Calculated properties

tetragonal Rh6ZrHf (P4/mmm, tetragonal) | HSE06 | enthalpy of formation: -0.91 eV per atom
YInGaAlN4 (Pm) | PET-OMAD-S (machine-learned potential) | enthalpy of formation: -0.84 eV per atom
tetragonal PtCuScMg (P4mm, tetragonal) | PET-MAD-S 1.6 (machine-learned potential) | enthalpy of formation: -0.67 eV per atom
Sn2PtS4Se2 (P3m1) | PET-OMat-S+D3(BJ) (machine-learned potential) | enthalpy of formation: -0.46 eV per atom
tetragonal ZnCu2I4 (I-42m, tetragonal) | SCAN+rVV10 | enthalpy of formation: -0.56 eV per atom
ZrMoSe3Te (P3m1) | LDA (remark: doubtful: it includes the strain energy of another functional's geometry) | enthalpy of formation: -0.79 eV per atom
cubic HfCdF6 (Fm-3m, cubic) | r²SCAN | enthalpy of formation: -3.51 eV per atom
orthorhombic NiPtIrHf (Pmmm, orthorhombic) | MACE-MPA-0 (machine-learned potential) | enthalpy of formation: -0.83 eV per atom
LaTaN2O (Pmc21) | r²SCAN | enthalpy of formation: -2.24 eV per atom
tetragonal Na2RbBN2 (I4/mmm, tetragonal) | PBEsol | enthalpy of formation: -0.54 eV per atom
Cu3AgBr4 (P-43m) | PET-OMat-S (machine-learned potential) | enthalpy of formation: -0.37 eV per atom
Hf3Sc5In (Imm2) | MACE-MPA-0 (machine-learned potential) | enthalpy of formation: -0.04 eV per atom
tetragonal ZnCaSi2N4 (I-4, tetragonal) | RPA@r2SCAN | enthalpy of formation: -1.05 eV per atom
orthorhombic Ag7CuGe (Imm2, orthorhombic) | optB88-vdW (remark: doubtful: it includes the strain energy of another functional's geometry) | enthalpy of formation: 0.07 eV per atom
tetragonal AgYLaSc (P4mm, tetragonal) | WC (remark: doubtful: it includes the strain energy of another functional's geometry) | enthalpy of formation: -0.12 eV per atom
tetragonal Zn2RuZr (P4/mmm, tetragonal) | r2SCAN+SOC | enthalpy of formation: -0.28 eV per atom
orthorhombic ZnCd3SeTe3 (Pmm2, orthorhombic) | PET-OMAD-S (machine-learned potential) | enthalpy of formation: -0.43 eV per atom
rhombohedral Sb2Se2Te (R-3m, rhombohedral) | rVV10 | enthalpy of formation: -0.18 eV per atom
trigonal Al5GaN6 (P31m, trigonal) | HSE06 (remark: doubtful: it includes the strain energy of another functional's geometry) | enthalpy of formation: -1.40 eV per atom
tetragonal Ti5MoN6 (P4/mmm, tetragonal) | r²SCAN | enthalpy of formation: -1.65 eV per atom
tetragonal Ag2SrS2 (I4/mmm, tetragonal) | r²SCAN | enthalpy of formation: -0.97 eV per atom
K3NaC4N4 (Fmm2) | LDA (remark: doubtful: it includes the strain energy of another functional's geometry) | enthalpy of formation: -0.21 eV per atom
SrCaS6 (P-4) | r²SCAN | enthalpy of formation: -1.16 eV per atom
tetragonal CuKC2 (P4/mmm, tetragonal) | PBEsol | enthalpy of formation: 0.36 eV per atom
Rb2PdF2IBr (Pm) | r²SCAN | enthalpy of formation: -1.84 eV per atom
monoclinic MoSi3C4 (Cm, monoclinic) | MACE-MPA-0 (machine-learned potential) | enthalpy of formation: 0.06 eV per atom
CaAg3Au2 (Imm2) | PET-OMAD-S (machine-learned potential) | enthalpy of formation: -0.30 eV per atom
orthorhombic AlGa3P2N2 (Pmm2, orthorhombic) | PET-OMat-S (machine-learned potential) | enthalpy of formation: -0.38 eV per atom
triclinic Al2Ga2Ca2Se3S5 (P1, triclinic) | r2SCAN+rVV10 | enthalpy of formation: -1.39 eV per atom
rhombohedral Rh3Ca2Sb (R-3m, rhombohedral) | r2SCAN+D3(BJ) | enthalpy of formation: -0.71 eV per atom
tetragonal AlPd3 (P4/mbm, tetragonal) | r²SCAN | enthalpy of formation: -0.65 eV per atom
Ni3InAl2 (P4/mmm) | r²SCAN | enthalpy of formation: -0.49 eV per atom